PBEsol run on rhombohedral gallium aluminum phosphide (Ga3Al2P5) (space group R3m) finished: average volume per atom = 20.3 Å^3/atom
OFR2 run on orthorhombic intermetallic SrAu2InSn (space group Imm2) finished: average volume per atom = 24.4 Å^3/atom
OFR2 run on ZrAl3-type Pd3In (space group I4/mmm), under biaxial strain of +1% in the (100) plane finished: average volume per atom = 15.8 Å^3/atom
r2SCAN run on tetragonal LuSbO4 (space group I41/a) finished: average volume per atom = 12.1 Å^3/atom